A pair made of Y substituting for Hf and Ti substituting for Hf in baddeleyite-type HfO₂ (charge 0, spin 1/2, about C1 symmetry, nucleus: O with 3 Hf at 2.05 to 2.13 Å, 2.72 Å from the atom with the most spin) was studied in DD-PBE0 on HSE06 geometries (remark: a lower, rearranged state exists), where its isotropic ¹⁷O hyperfine coupling a equals -4.20 MHz, its axial ¹⁷O hyperfine coupling b (A∥ = a + 2b) equals -4.69 MHz, its quadrupole coupling eQVzz/h of ¹⁷O equals 0.76 MHz and its net spin on the atom (in its Voronoi cell) equals 0.025 electrons.
A pair made of Ge substituting for Al and Ca substituting for Al in sapphire (Al₂O₃) (charge +1, spin 1/2, about C1 symmetry, nucleus: O with 4 Al at 1.87 to 2.18 Å and 1 O at 2.12 Å, with the most spin) was studied in PBEsol on HSE06 geometries, where its isotropic ¹⁷O hyperfine coupling a equals -35.7 MHz, its axial ¹⁷O hyperfine coupling b (A∥ = a + 2b) equals -63.9 MHz, its quadrupole coupling eQVzz/h of ¹⁷O equals -6.08 MHz and its net spin on the atom (in its Voronoi cell) equals 0.397 electrons.
Within HSE, a pair made of Ta substituting for Zr and La substituting for Zr in m-ZrO₂ (charge +1, spin 1/2, about C1 symmetry, nucleus: O with 1 Ta at 2.02 Å, 1 Zr at 2.08 Å, 1 O at 2.09 Å and 1 La at 2.40 Å, 2.09 Å from the atom with the most spin) (remark: a lower, rearranged state exists) is found to have an isotropic ¹⁷O hyperfine coupling a of -58.3 MHz, an axial ¹⁷O hyperfine coupling b (A∥ = a + 2b) of -65.6 MHz, a quadrupole coupling eQVzz/h of ¹⁷O of -6.02 MHz, a field-gradient asymmetry η of 0.69, a net spin on the atom (in its Voronoi cell) of 0.392 electrons and a net s spin on the atom (in its PAW sphere) of 0.010 electrons.